{"formula": "hydroxylated α-cristobalite SiO₂(101) (single silanols, 4.9 OH/nm²)", "case": "Cl atom (in C4H9Cl2HfO; bonded to Hf; one of 2 alike) of the adsorbed product of the step O-HfCl3* + tBuOH → O-HfCl2(OtBu)* + HCl (earlier: HfCl4 binds at O-H and loses Cl as HCl), θ = 0.61 nm⁻²", "xc": "PBEsol ΔSCF on r2SCAN+rVV10 geometries", "remark": "not checked against measurements; the product may have lower forms", "Cl 2p3/2 core-level shift with respect to Hf-bound Cl in gaseous HfCl₄ [eV]": -1.74}
{"formula": "NO adsorbed on a clean amorphous InGaZnO₄ surface", "case": "associative (non-dissociative) adsorption at 0.86 nm⁻²", "xc": "r2SCAN+rVV10", "remark": "one small patch, and a learned potential made the glass; a bond of the surface opens", "adsorption-induced deformation energy of the surface [eV]": 2.09, "E_def(adsorbate) [eV]": 1.09, "interaction energy of the strained adsorbate and surface in the distortion/interaction analysis [eV]": -3.66, "ΔEc,nl on adsorption (nonlocal dispersion term) [eV]": -0.19, "ΔZPVE upon adsorption [eV]": 0.10, "top harmonic vibrational wavenumber of the adsorbate [cm^-1]": 1203}